Computed values

VNiSi (space group P63/mmc) by DFT (LDA) -> mean density of states in a window of roughly ±0.2 eV centred on E$_F$ 0.907 states/eV per atom
HfNbPd (space group No. 129), in the unit cell of HfNbAg by DFT (LDA) -> mean density of states in a window of roughly ±0.2 eV centred on E$_F$ 0.816 states/eV per atom
HfTaN (space group No. 65) by HISS -> mean density of states in a window of roughly ±0.2 eV centred on E$_F$ 0.353 states/eV per atom
Ti2VSi3 (space group Amm2), +1.6% biaxial strain in the (100) plane, other dimensions held by DFT-PBEsol -> mean density of states in a window of roughly ±0.2 eV centred on E$_F$ 0.686 states/eV per atom, elastic strain energy 7.151 meV atom⁻¹, mean biaxial stress (tension positive) 4.953 GPa